First-principles data

compound & symmetry & system & functional & remark & result \\
\hline
NaCo2O4 & #59 & - & r2SCAN meta-GGA & the magnetic order is undecided & magnetic moment 0.00 μB/atom \\
Be6CN3 & #166 & - & r2SCAN meta-GGA & - & mean atomic volume 7.0 Å³/atom \\
V3O5 & #13 & transition: Curie & r2SCAN+U fit to orders, Monte Carlo & - & T_C from J_ij fitted to energies of spin configurations 141 K \\
Ba2IrSi5 & #38 & - & r2SCAN meta-GGA & - & enthalpy of formation -0.49 eV per atom \\